At the r2SCAN meta-GGA level, As(Zr) in monoclinic ZrO2 (charge +1) shows a Bader charge on a single Zr atom at 3.4 Å from the defect centre of 2.66 e, a Bader charge on a single Zr atom at 3.5 Å from the defect centre of 2.65 e, a Bader charge on a single O atom at 3.5 Å from the defect centre of -1.29 e, an average partial charge from Bader analysis of 2 zirconium atoms 3.6 Å away from the defect center of 2.67 e, a Bader charge on a single O atom at 3.7 Å from the defect centre of -1.36 e and a Bader charge on a single Zr atom at 3.9 Å from the defect centre of 2.67 e.